Simulation summary

MACE-MPA-0 (machine-learned potential) run on RuIrO₄ in Cmmm, -0.8% (010) biaxial strain finished: energy relative to the unstrained structure = 2.310 meV atom⁻¹, mean in-plane stress σ_∥ (positive = tensile) = -4.235 GPa